Calculations on H2 O5 V2(100) surface in C2/m, No. 12 (film 17.9 angstroms in thickness) with MACE-MPA-0 (machine-learned potential) yield a surface energy of 0.49 J/m².

With rigid-ion Morse (force field), we obtain for the (110) surface of Ni2Ge3O8 in C2/m (14.6 Å film) a surface energy of 1.66 J/m².

Calculations on L10 FeNi(110) surface in P4/mmm, No. 123 (film 5.2 angstroms in thickness) with PBEsol yield a surface energy of 2.74 J/m².

In the lab, Cr (Im-3m) shows a mean surface energy of 2.3 J/m² (at the melting point). Calculations on α-Cr(311) surface (film 6.4 angstroms in thickness) with HSE12s (remark: doubtful: it includes the strain energy of another functional's geometry) yield a surface energy of 4.20 J/m².

With PBEsol, we obtain for the (11-20) surface of LaIrAl2 in R3m (4.4 Å film) a surface energy of 1.38 J/m².

Calculations on Hf1 N1(10-10) surface in P6$_3$/mmc, No. 194 (film 5.4 angstroms in thickness) with MACE-MPA-0 (machine-learned potential) yield a surface energy of 1.77 J/m².

Calculations on the (11-20) surface of Ni3AuInBi in P3m1 (6.6 Å film) with r2SCAN yield a surface energy of 0.82 J/m².

With PET-OMAD-S (machine-learned potential), we obtain for Ir5 Mo1 Ti4(110) surface in P4/mmm, No. 123 (film 6.1 angstroms in thickness) a surface energy of 2.60 J/m².